Simulation summary

formula	symmetry	system	functional	result
β-lithium arsenate	-	+2.4% uniaxial strain along [001]	PBEsol	maximum first-shell As–neighbour separation r_max 1.726 Å; mean ε_trans -0.503 %
orthorhombic AsGaInSb	Pmm2	-3% biaxial strain in the (001) plane	PBEsol	maximum first-shell As–neighbour separation r_max 2.622 Å; strain perpendicular to the (001) plane 2.957 %
black arsenic	-	-1.5% uniaxial strain along [001]	PBE+D3(BJ)	maximum first-shell As–neighbour separation r_max 2.515 Å; mean ε_trans 0.274 %
monoclinic AsIn₂P	Cm	+0.8% biaxial strain in the (001) plane	PBEsol	maximum first-shell As–neighbour separation r_max 2.649 Å; strain perpendicular to the (001) plane -0.502 %
GaAl2As3	Imm2	+2% biaxial strain in the (001) plane	PBEsol	maximum first-shell As–neighbour separation r_max 2.484 Å; strain perpendicular to the (001) plane -2.024 %
orthorhombic Al₃As₂InP₂	Pmm2	+1.6% uniaxial strain along [100]	r2SCAN	maximum first-shell As–neighbour separation r_max 2.604 Å; mean ε_trans -0.410 %
monoclinic As₂Ga₆PSb₃	Pm	-0.75% uniaxial strain along [001]	PBE	maximum first-shell As–neighbour separation r_max 2.537 Å; mean ε_trans 0.168 %
AsB3O6	C2	+1% uniaxial strain along [001]	r2SCAN	maximum first-shell As–neighbour separation r_max 1.769 Å; mean ε_trans -0.024 %